formula	space group	case	method	remark	result
amorphous Si3N4 slab terminated by F (4.3 per nm²) and NH (4.3 per nm²)	-	(cyclopentadienyl)tris(dimethylamido)hafnium adsorbed, A = 1.16 nm² per cell	ωB97M-V//r2SCAN+rVV10	not checked against measurements; one patch of a glass that a learned potential made; the adsorbed molecule has a nearly broken bond; the slab has a lower form	molecular adsorption energy (negative if bound) -1.33 eV
zincblende SiGe	-	Cu_Si, an ordered alloy, charge -2, spin 1/2, about Cs symmetry, nucleus: Si with 4 Ge at 2.39 to 2.41 Å, 5.96 Å from the atom with the most spin	r2SCAN on HSE06 geometries	-	net spin on the atom (in its Voronoi cell) 0.013 electrons
amorphous In-Zn mixed oxide with a molar In-to-Zn ratio of 1:5	-	O atom (bonded to 4 Zn; 3.46 Å from the defect) at an O vacancy (charge +2; the missing O was bonded to 2 In and 2 Zn; nearest metals In at 1.8 Å, Zn at 2.2 Å, Zn at 2.5 Å, In at 2.9 Å and Zn at 3.2 Å)	r2SCAN	such values missed their lab check; a learned potential made the glass	quadrupole coupling C_Q of ¹⁷O -3.01 MHz; field-gradient asymmetry η 0.71
alpha-Al2O3	R-3c	Be on Al's site, charge -1, Be relaxed off the site, no free-carrier scattering, averaged over directions	HSE06 (partly with r2SCAN force constants) + T-matrix and Boltzmann transport	the same calculation in r2SCAN missed its lab check on dopants that give free carriers; the defect's scattering is probably a little low	threshold defect concentration (lowering the lattice thermal conductivity at 300 K by 10%) 7.5e+19 cm⁻³
extra Ru atom in organosilicate glass (SiCOH) with CH2 as a quarter of its bridges	-	charge state +2, EF at midgap, averaged over the lowest-energy site of each cell	DD-PBE0 on r2SCAN geometries	not checked against measurements; the glass is a bond-switching model	solution energy (against a free Ru atom) 0.95 eV
a-In–Ga–Zn–O with cation ratio In:Ga:Zn = 4:2:3	-	In atom (bonded to 5 O; 3.22 Å from the defect) at interstitial H (charge -1; as H on metal; nearest metals Zn at 1.6 Å, Zn at 2.0 Å, Ga at 2.5 Å, In at 3.2 Å and In at 3.2 Å)	r2SCAN	such values missed their lab check, which had only other elements; a learned potential made the glass; usually not the lowest form at this charge	quadrupole coupling C_Q of ¹¹⁵In -133 MHz; field-gradient asymmetry η 0.58
(2×1) Si(100) with Cl on every dimer atom, one each	-	etch step (*Ge)2(*SiCl)SiCl → the surface without it + SiCl2(g) (SiCl2 leaving, with its neighbour's Cl; Ge in place of two of the site's Si neighbours), surface area of 1.18 nm² per cell	HSE06-D3(BJ)//r2SCAN+rVV10	r2SCAN+rVV10 missed its lab check on desorption; for the first to leave a perfect terrace	reaction energy (to the separated products) 5.46 eV; desorption energy of the gaseous product 0.77 eV
amorphous In-Ga oxide (In:Ga = 1:5)	-	Ga atom (bonded to 4 O; 2.48 Å from the defect) at interstitial H (charge +1; as a hydroxyl; nearest metals Ga at 2.4 Å, Ga at 2.5 Å, In at 2.5 Å, Ga at 2.8 Å and Ga at 2.9 Å)	r2SCAN	such values missed their lab check; a learned potential made the glass	quadrupole coupling C_Q of ⁷¹Ga -13.3 MHz; field-gradient asymmetry η 0.55
clean GaN(10-10) surface	-	surface Ga atom (bonded to 3 N, and to O of the adsorbate; level with the adsorbate-free surface's top heavy atom) beside the adsorbed product of the step MoO2Cl2 → MoO2Cl* + Cl*, adsorbed at an areal density of 1.01/nm²	PBEsol ΔSCF on r2SCAN+rVV10 geometries	its lab check passed, but had no case like this; its calibration, in a metal, may not carry over; the product may have lower forms	core-level Ga 2p3/2 binding energy (from the vacuum level of the adsorbate-free surface, calibrated to one measured line) 1121.64 eV
4H-SiC	P63mc	Va_Si, at a cubic (k) Si lattice site, total spin moment 2 μB in the -2 charge state and 1 μB in the -3 charge state	HSE06	the carrier changes its orbital on the way; such barriers missed their lab check, and real ones can be far lower	Marcus capture barrier (electron capture at charge -2) 0.01 eV
amorphous InGaZnO4 with 6.9 OH groups/nm²	-	C atom (in C6H18HfN3; bonded to 3 H and N; C-N 1.45 Å; one of 5 alike) of the adsorbed product of the step O-H* + Hf(NMe2)4 → O-Hf(NMe2)3* + HNMe2, adsorbed at an areal density of 0.86/nm²	HSE06 ΔSCF on r2SCAN+rVV10 geometries	its lab check passed, but had no case like this; one small patch, and a learned potential made the glass; the surface is metastable, as it has a lower form; the product may have lower forms	core-level C 1s binding energy (from the vacuum level of the adsorbate-free surface, calibrated to one measured line) 290.06 eV
hydroxylated bixbyite In2O3(111), with 3.4 bridging OH per nm²	-	reaction O-H* + In(acac)3 → O-In(acac)2* + Hacac (first ligand exchange), 1.78 nm² cell	r2SCAN+rVV10	-	zero-point correction to the adsorption energy before reaction 0.04 eV; zero-point correction to the reaction energy (from the separated reactants to the separated products) 0.02 eV
O guest atom in an interstitial hole of the asymmetric 70° (10 -6 -4 1)/(8 -6 -2 -9) grain boundary of A3 (hcp) Ru	-	stability rank 26 (of 137 sites, from the most stable down) by ML interatomic potential, 0.99 solute atoms per nm² of area	r2SCAN + Landauer transport	this method missed its lab check on pure metals' clean boundaries	specific resistance added to the clean boundary's 0.108 fΩ m²; specific resistance 0.868 fΩ m²; mean electron reflection probability (incident from the (10 -6 -4 1) grain) 55.1 %; mean electron reflection probability (incident from the (8 -6 -2 -9) grain) 60.5 %; Landauer conductance per area 0.6659 ×10¹⁵ S/m²
w-Al0.75Sc0.25N:Ga with Ga at 16.7% of cation sites	-	biaxially strained (+1%) (0001) film, single Al28Sc12Ga8N48 SQS, coherent polarization reversal through the layered hexagonal phase	r2SCAN	the same calculation in r2SCAN+rVV10 missed its lab check; real films switch at far lower fields	intrinsic coercive field from the path's steepest slope (forward) 25.6 MV/cm; intrinsic coercive field from the path's steepest slope (backward) 25.0 MV/cm
gas-phase ion-pair formation e⁻ + HfCl4(OMe2) → HfCl3(OMe2)⁺ + Cl⁻ + e⁻	-	-	PBE0-D3(BJ)//ωB97X-D3(BJ)	not checked against measurements	thermochemical threshold energy at 0 K 7.11 eV
low quartz (SiO2)	-	Nb_Si, charge -1, spin 1, about C2 symmetry, nucleus: Si with 4 O at 1.58 to 1.63 Å, 3.17 Å from the atom with the most spin, mean of 2 alike	r2SCAN on HSE06 geometries	the isotropic part lacks core polarization	isotropic ²⁹Si hyperfine coupling a -9.57 MHz; axial ²⁹Si hyperfine coupling b (A∥ = a + 2b) -0.84 MHz